| Formula | Symmetry | Method | Maximum zone-centre phonon frequency ω_max of the modelled cell [cm-1] |
|---|---|---|---|
| cubic RuSe2 | Pa-3, cubic | DFT-r2SCAN | 276.3 |